{"formula": "HfZrIr2Sb2", "sg": "P-42m", "xc": "PET-OMat-S (machine-learned potential)", "elastic Debye temperature [K]": 273.6}
{"formula": "Co2 Er1 Si2(100)", "sg": "No. 139", "case": "3.8 Å thick", "xc": "DFT-PBEsol", "mean distance to the nearest neighbour [Å]": 2.349, "distance between the film's outermost nuclei [Å]": 2.395, "shortest distance between two atoms [Å]": 2.252}
{"formula": "beryllium monoxide (BeO)", "sg": "No. 176", "case": "(0001) slab, 6.9 Å thick", "xc": "TASK", "ionization potential [eV]": 7.68}
{"formula": "TmC3O6H3", "sg": "No. 160", "xc": "SOGGA", "density of states within about 0.4 eV of the Fermi level [states/eV per atom]": 0.421, "spin polarisation near the Fermi level [%]": -90.73, "largest spin moment on one atom [μB]": 1.789}
{"formula": "Al3 Ca2 Rh1", "sg": "No. 166", "case": "neutral Rh vacancy, 24-atom supercell, elemental reference states", "xc": "DFT-HSE06", "remark": "doubtful: it includes the strain energy of another functional's geometry", "formation energy [eV]": 2.70}
{"formula": "Ga7N2P3As2", "sg": "P1", "case": "neutral Ga vacancy (site 6 of 7), 28-atom cell", "xc": "MS-PBEl", "remark": "doubtful: the moment doesn't fit the electron count, so bands are partly filled on this k-mesh", "net spin moment of the cell [μB]": 0.538, "largest spin moment on one atom [μB]": 0.153}
{"formula": "Cd2 Te3 Zn1(100)", "sg": "No. 5", "case": "6.7 Å thick", "xc": "DFT-HSE06", "ionization potential [eV]": 5.77}
{"formula": "Al3 Fe8(10-11)", "sg": "No. 166", "case": "3.4 Å thick", "xc": "DFT-PBEsol", "net magnetic moment [μB per atom]": 1.77}
{"formula": "silver aluminium oxide (AgAlO2)", "sg": "No. 122", "case": "neutral O self-interstitial, supercell of 32 atoms", "xc": "DFT-r2SCAN", "largest shift of a host atom [Å]": 0.412}
{"formula": "Ru3 Sc2 Si3 Ti1(010)", "sg": "No. 38", "case": "17.4 Å thick", "xc": "r²SCAN+rVV10", "surface energy [J/m²]": 2.55}
{"formula": "Be1 Hf1 Si1(11-20)", "sg": "No. 194", "case": "9.2 Å thick", "xc": "GAM", "computed band gap [eV]": 0.00}
{"formula": "Cd1 Pb4 S4 Te1", "sg": "No. 71", "xc": "DFT-PBEsol", "volume [Å³ per atom]": 25.9}
{"formula": "Cr1 Rh8(110)", "sg": "No. 139", "case": "11.3 Å thick", "xc": "PET-OMat-S (machine-learned potential)", "surface energy [J/m²]": 2.37}
{"formula": "Ba3SrMg8", "sg": "R3m", "case": "neutral Sr vacancy, 48-atom cell", "xc": "DFT-PBEsol", "density of states within about 0.4 eV of the Fermi level [states/eV per atom]": 0.887}
{"formula": "TiMnO4", "sg": "Cccm", "case": "neutral Ti vacancy, 36-atom cell", "xc": "DFT-r2SCAN", "net spin moment of the cell [μB]": 14, "largest spin moment on one atom [μB]": 2.595}
{"formula": "Cu8 Se1(100)", "sg": "No. 139", "case": "15.6 Å thick", "xc": "DFT-r2SCAN", "remark": "doubtful: the cells may differ in a second way, such as a distortion that only some of them made, so their differences needn't come from the stated change", "work function [eV]": 5.01}